rutile (TiO₂), iridium dopant on a titanium site (Ir_Ti), charge +3, spin 1, about D2h symmetry, nucleus: Ti with 6 O at 1.84 to 2.10 Å, 3.08 Å from the atom with the most spin, mean of 2 alike by HSE (remark: not checked against measurements; the ground state is unsure) => nuclear quadrupole coupling constant CQ of ⁴⁷Ti 12.5 MHz, asymmetry parameter of the electric-field-gradient (EFG) tensor 0.15
4H-SiC, silicon-titanium pair (Si_C–Ti_Si), 4H polytype, charge +3, spin 1/2, on the quasi-cubic site of C and the quasi-cubic site of Si, about Cs symmetry, nucleus: Ti with 2 Si at 2.25 to 2.29 Å and 4 C at 2.33 to 2.63 Å, part of the defect and with the most spin by DD-PBE0 on HSE06 geometries (remark: not checked against measurements; the ground state is unsure) => nuclear quadrupole coupling constant CQ of ⁴⁷Ti -71.2 MHz
beta-Si₃N₄, aluminum-titanium pair (Al_Si–Ti_Si), charge 0, spin 1/2, about C1 symmetry, nucleus: Ti with 4 N at 1.83 to 1.89 Å, part of the defect, 4.48 Å from the atom with the most spin by DD-PBE0 on HSE06 geometries (remark: not checked against measurements) => nuclear quadrupole coupling constant CQ of ⁴⁷Ti -22.4 MHz
antiferrodistortive SrTiO₃, technetium dopant on a titanium site (Tc_Ti), charge -1, spin 1, about C2h symmetry, nucleus: Ti with 6 O at 1.87 to 2.00 Å, 3.88 Å from the atom with the most spin, mean of 2 alike by r2SCAN on HSE06 geometries (remark: not checked against measurements; some of the distortion may be the host's own) => nuclear quadrupole coupling constant CQ of ⁴⁷Ti -12.8 MHz
MgO [Fm3̄m], scandium-titanium pair (Sc_Mg–Ti_Mg), charge +1, spin 1, about C2v symmetry, nucleus: Ti with 6 O at 2.13 to 2.16 Å, part of the defect and with the most spin by HSE (remark: not checked against measurements) => nuclear quadrupole coupling constant CQ of ⁴⁷Ti -34.0 MHz, asymmetry parameter of the electric-field-gradient (EFG) tensor 0.49
cubic Y₂O₃, titanium dopant on an yttrium site (Ti_Y), charge 0, spin 1/2, on the Y site with 6 O at a mean 2.28 Å, about S6 symmetry, nucleus: Ti with 6 O at 2.14 to 2.16 Å, part of the defect and with the most spin by PBEsol on HSE06 geometries (remark: not checked against measurements) => nuclear quadrupole coupling constant CQ of ⁴⁷Ti -23.9 MHz
beta-Ga2O3 [C2/m], Li on Ga's site next to Ti on Ga's site, charge +1, spin 1, on the Ga site with 4 O at a mean 1.84 Å and the Ga site with 6 O at a mean 2.00 Å, about C1 symmetry, nucleus: Ti with 6 O at 1.75 to 2.21 Å, part of the defect, 4.55 Å from the atom with the most spin by r2SCAN on HSE06 geometries (remark: not checked against measurements; the sign means little, as η is near 1) => nuclear quadrupole coupling constant CQ of ⁴⁷Ti 28.9 MHz
ordered Hf₀.₅Zr₀.₅O₂ [Pc], aluminum-titanium pair (Al_Zr–Ti_Hf), polar orthorhombic phase, Hf and Zr in alternate (001) planes, charge 0, spin 1/2, about C1 symmetry, nucleus: Ti with 7 O at 1.89 to 2.60 Å, part of the defect, 3.21 Å from the atom with the most spin by r2SCAN on HSE06 geometries (remark: not checked against measurements; a lower, rearranged state exists) => nuclear quadrupole coupling constant CQ of ⁴⁷Ti 42.2 MHz